Sr3CoC3N3(0001) surface in #176, film 10.7 angstroms in thickness by HSE06 -> electron affinity χ 1.62 eV
ZrSSe in #10 by DSH -> calculated maximum bandgap in the neighbourhood of the Fermi energy 1.247 eV, calculated electronic gap between occupied and empty levels 1.247 eV; vs lab value: ZrSSe (P-3m1): band gap 1.46 eV (single crystal, n-type, approximate)
Cu2InAlS2Se2 in C2, (100) surface, 8.3 Å film by LDA -> electron affinity χ 3.88 eV
Li6NCl3(11-20) surface in #164, film 7.2 angstroms in thickness by HSE12 -> calculated E_gap 2.94 eV
HoAu2Si2 in I4/mmm by PBEsol -> density of electronic states g(E) within roughly 0.2 eV on either side of the Fermi level 1.274 states/eV per atom, spin polarization near the Fermi level -79.84 %, maximum site-projected spin moment 3.565 μB
CoSeBr in #12 by vdW-DF-cx+U -> harmonic average of the effective mass of holes over crystal directions 1.539 mₑ
TiS2 (titanium disulphide) in #87, neutral vacancy on the sulfur sublattice (site 2 of 2), 36-atom cell, S-rich growth conditions by MS0 (remark: doubtful: it includes the strain energy of another functional's geometry) -> E_f 2.22 eV
Zr3Se4Te2, sheet by HISS (remark: doubtful) -> electron affinity χ 4.87 eV
CoTeI, sheet by r2SCAN+rVV10 -> work function Φ 5.31 eV
Y2IrGe in P21/m, (010) surface, 8.2 Å film by PBEsol -> density of electronic states g(E) within roughly 0.2 eV on either side of the Fermi level 0.800 states/eV per atom
ordered Mg0.2Cd0.8O(001) surface in #87, film 9.2 angstroms in thickness by HSE06 -> calculated E_gap 1.60 eV
Sc2S2Se(100) surface in #71, film 11.1 angstroms in thickness by GAM -> VBM depth below vacuum 5.16 eV
Fe3Ni5 in #65 by PET-OMat-S (machine-learned potential) -> formation energy -0.06 eV/atom
Sc3Au2Cu(101) surface in #123, film 6.3 angstroms in thickness by r2SCAN -> work function Φ 3.42 eV
In3GaAlSb5(100) surface in #44, film 4.5 angstroms in thickness by HISS -> electron affinity χ 3.72 eV
Mg2InBi(001) surface in #59, film 10.5 angstroms in thickness by r2SCAN (remark: doubtful) -> density of electronic states g(E) within roughly 0.2 eV on either side of the Fermi level 0.391 states/eV per atom
Cs2CdGeO4 in #82 by r2SCAN (remark: doubtful) -> harmonic average of the effective mass of holes over crystal directions 3.464 mₑ
NaLiPo in #129 by PBEsol -> calculated maximum bandgap in the neighbourhood of the Fermi energy 1.218 eV, calculated electronic gap between occupied and empty levels 1.218 eV
Pt6NiZn2 in #69 by r2SCAN (remark: without LO-TO splitting) -> highest optical phonon frequency at Γ 234 cm⁻¹
GaVO4 (gallium orthovanadate) in #63, (110) face, film 13.8 angstroms in thickness by PBEsol -> VBM depth below vacuum 4.25 eV
Ge2S3Se in Cm, P substituting for S (site 2 of 3), 8.33% P by LDA (remark: doubtful) -> calculated maximum bandgap in the neighbourhood of the Fermi energy 0.581 eV
CaSiN2 (calcium silicon nitride) in #122, (110) face, film 3.7 angstroms in thickness by LDA -> electron affinity χ 1.91 eV
SrCaMgP2 in #36 by PBEsol (remark: doubtful) -> mean high-frequency relative permittivity 8.347, n_∞ (orientational average) 2.889
Ti4Co5Ag(110) surface in #123, film 8.4 angstroms in thickness by BEEF-vdW -> work function Φ 4.40 eV
SrRuPb2O6(001) surface in #14, film 12.4 angstroms in thickness by vdW-DF-cx (remark: doubtful: it includes the strain energy of another functional's geometry) -> γ_surf 0.86 J/m^2
Hf4S2Se5Te in #156, neutral selenium-on-sulfur antisite defect (site 2 of 2), 48-atom simulation cell, with respect to the elemental phases by r2SCAN+D3(BJ) -> E_f 0.48 eV
WMoSiGe3 in #38, arsenic atom occupying a germanium lattice site (next to 2 Ge, 3 Mo, 3 Si and 2 W), substituted fraction x = 1/18 by HSE12 -> density of electronic states g(E) within roughly 0.4 eV on either side of the Fermi level 0.119 states/eV per atom
Pd8Te in I4/mmm, (100) surface, 8.3 Å film by r2SCAN+SOC -> density of electronic states g(E) within roughly 0.2 eV on either side of the Fermi level 1.109 states/eV per atom
LaZn2Al2 in #139, neutral lanthanum self-interstitial, 25-atom simulation cell, with respect to the elemental phases by HSE06 (remark: doubtful: it includes the strain energy of another functional's geometry) -> E_f 6.77 eV
TiHf2TaSe8 in #10, bismuth atom occupying a hafnium lattice site (site 1 of 2), substituted fraction x = 1/4 by optB88-vdW (remark: doubtful: it includes the strain energy of another functional's geometry) -> energy of substitution 4.49 eV
Pd3In in #194 by PBEsol -> K_0 172 GPa
Li4SrAs2 in #166, sulfur atom occupying an arsenic lattice site, substituted fraction x = 1/14 by HSE06 (remark: doubtful: it includes the strain energy of another functional's geometry) -> energy of substitution -0.30 eV